DFT results

germanium-alloyed rutile TiO2 containing 7 Ge in place of Ti per 8 formula units, a single unstressed quasi-random cell | HSE06 on r2SCAN+rVV10 geometries (remark: not checked against measurements) | energy relative to 0.125 rutile TiO2 + 0.875 rutile GeO2 39.9 meV per formula unit